Calculated properties

Calculations on TaPt6Al in P4/mmm, tetragonal with MACE-MPA-0 (machine-learned potential) yield a C44 of 104.7 GPa, a ν_VRH of 0.337, a longitudinal wave speed cL in a polycrystal of 4.536 km s⁻¹, a transverse acoustic velocity vT in polycrystalline form of 2.248 km s⁻¹ and a Debye temperature ΘD from the average sound velocity of 301.7 K.
Calculations on Ga5P4Sb in R3m, rhombohedral with PBEsol yield a softest optical mode frequency at q = 0 (negative if unstable) of 40.16 cm^-1.